Simulation summary

crystal	system	method	remark	thermochemical threshold energy at 0 K [eV]
F-atom loss on electron ionization of gaseous C2F5Cl (products: CF2ClCF2⁺ + F + 2 e⁻)	parent molecule: chloropentafluoroethane	B2GP-PLYP-D3(BJ)//ωB97X-D3(BJ)	this method's mean absolute error is over its lab check's limit	14.15
the gas-phase dissociative ionization e⁻ + GaMe2(NHtBu) → GaMe2 + NHtBu⁺ (rearranged) + 2 e⁻	-	ωB97M-V//ωB97X-D3(BJ)	not checked against measurements	8.60
gas-phase DEA reaction MoOFCl + e⁻ → MoOCl⁻ + F	-	ωB97M-V//ωB97X-D3(BJ)	not checked against measurements; a ground state's spin is unsure	4.12
the gas-phase ion-pair formation e⁻ + NbCl2 → NbCl⁺ + Cl⁻ + e⁻	-	PBE0-D3(BJ)//ωB97X-D3(BJ)	not checked against measurements	8.69
gas-phase dissociative electron attachment e⁻ + GeCl2(NMe3) → GeCl2⁻ + NMe3	-	B2GP-PLYP-D3(BJ)//ωB97X-D3(BJ)	not checked against measurements	-0.18
Br-atom loss on electron ionization of gaseous SnOBr (products: SnO⁺ + Br + 2 e⁻)	-	CCSD(T)//ωB97X-D3(BJ)	not checked against measurements	10.92
gas-phase dissociative electron attachment e⁻ + SiH2(vinyl) → SiH(vinyl) + H⁻	-	ωB97M-V//ωB97X-D3(BJ)	not checked against measurements	1.94
the gas-phase dissociative ionization e⁻ + Ni(C2H4)(CO) → Ni(C2H4)⁺ + CO + 2 e⁻	-	ωB97M-V//ωB97X-D3(BJ)	not checked against measurements; unsure, as CCSD(T) disagrees	8.22
gas-phase ion-pair formation e⁻ + ZnH(SiMe3) → ZnH⁻ + SiMe3⁺ + e⁻	-	PBE0-D3(BJ)//ωB97X-D3(BJ)	not checked against measurements	8.23
the gas-phase dissociative electron attachment e⁻ + B(allyl)Me2 → BMe2⁻ + allyl	-	B2GP-PLYP-D3(BJ)//ωB97X-D3(BJ)	not checked against measurements	3.72
gas-phase negative ion formation via e⁻ + TiClBr → TiBr + Cl⁻	-	B2GP-PLYP-D3(BJ)//ωB97X-D3(BJ)	not checked against measurements	1.55
gas-phase ion-pair formation e⁻ + MoMeF4 → MoMeF3⁺ + F⁻ + e⁻	-	CCSD(T)//ωB97X-D3(BJ)	not checked against measurements	9.58
gas-phase ion-pair formation e⁻ + PtMe3(OH) → PtMe3⁺ + OH⁻ + e⁻	-	PBE0-D3(BJ)//ωB97X-D3(BJ)	not checked against measurements	7.92
gas-phase dissociative electron attachment e⁻ + GaMe2(CF3) → GaMe(CF3)⁻ + CH3	-	B2GP-PLYP-D3(BJ)//ωB97X-D3(BJ)	not checked against measurements	1.39
the gas-phase dissociative ionization e⁻ + InH2(NiPr2) → InH(NiPr2) + H⁺ + 2 e⁻	-	B2GP-PLYP-D3(BJ)//ωB97X-D3(BJ)	not checked against measurements	16.51
gas-phase DI process e⁻ + Mo(CO)3(PH3) → 2e⁻ + Mo(CO)3⁺ + PH3	-	ωB97M-V//ωB97X-D3(BJ)	not checked against measurements; far from the other functionals	8.93